Simulation summary

crystal, system, method, remark, result
"Be+Si co-substituted GaN in the zinc blende structure (cation site fractions: Be 4.17%, Si 4.17%)", "zero pressure, one Ga44Be2Si2N48 SQS", LDA, not checked against measurements, lattice constant a 4.423 Å
zinc blende ZnO with Li on 25% of the cation sites and Ga on 25% of the cation sites, "stress-free, one quasi-random Zn24Li12Ga12O48 cell", GGA-PBEsol, not checked against measurements, lattice constant a 4.492 Å
"Ge,Ce-codoped polar orthorhombic Hf0.5Zr0.5O2 (Pca2₁) with 3.12% Ge and 3.12% Ce on the cation sites", "zero pressure, one Hf15Zr15GeCeO64 SQS", r2SCAN+rVV10, not checked against measurements, lattice constant a 5.268 Å; lattice constant b 5.042 Å; lattice constant c 5.072 Å
rock salt Al0.75Sc0.25N with P on 2.08% of the anion sites, "zero pressure, one Al36Sc12PN47 SQS", GGA-PBEsol, not checked against measurements, lattice constant a 4.196 Å
"Ga+La co-substituted AlN in the zinc blende structure (cation site fractions: Ga 8.33%, La 8.33%)", "zero pressure, one Al40Ga4La4N48 SQS", GGA-PBEsol, not checked against measurements, lattice constant a 4.480 Å
perovskite SrZrO3 with 4 Zr replaced by Sn in a supercell of 8 formula units, "single SQS, zero stress, space group P-1, pseudocubic axes a ≤ b ≤ c", r2SCAN+rVV10, not checked against measurements, lattice constant a 4.065 Å; lattice constant b 4.071 Å; lattice constant c 4.073 Å; volume per formula unit 67.40 Å³; mean bond angle at the anions that join octahedra 157.4 degrees; largest deviation of a cell angle from 90° 0.2 degrees
"Mg-substituted BeO in the layered hexagonal phase, kept flat, with Mg at 50% cation-site occupancy", "zero pressure, one Be24Mg24O48 SQS", LDA, not checked against measurements, lattice constant a 3.084 Å; lattice constant c 4.316 Å
180° ferroelectric domain wall parallel to (010) in the polar orthorhombic (Pca2_1) phase of Hf0.806Ce0.194O2, "wall type with unswitched tetragonal distortion and zero relative shift of the polar layers, one random distribution of the cations, 216 sites in the model", r2SCAN+rVV10, -, lattice constant a (of a single domain) 5.291 Å; lattice constant b (of a single domain) 5.107 Å; lattice constant c (of a single domain) 5.140 Å
Zn-doped zinc-blende BeO (25% of cations replaced), "zero pressure, one Be36Zn12O48 SQS", GGA-PBEsol, not checked against measurements, lattice constant a 3.987 Å
layered hexagonal (held flat) GaN with P on 2.08% of the anion sites, "stress-free, Ga48PN47 cell", r2SCAN+rVV10, not checked against measurements, lattice constant a 3.311 Å; lattice constant c 4.771 Å
"Sc,W-codoped polar orthorhombic HfO2 (Pca2₁) with 12.5% Sc and 6.25% W on the cation sites", "zero pressure, one Hf26Sc4W2O64 SQS", r2SCAN+rVV10, not checked against measurements, lattice constant a 5.231 Å; lattice constant b 5.003 Å; lattice constant c 5.035 Å
"Zn+Ge co-substituted GaN in the zinc blende structure (cation site fractions: Zn 25%, Ge 25%)", "zero pressure, one Ga24Zn12Ge12N48 SQS", r²SCAN, not checked against measurements, lattice constant a 4.506 Å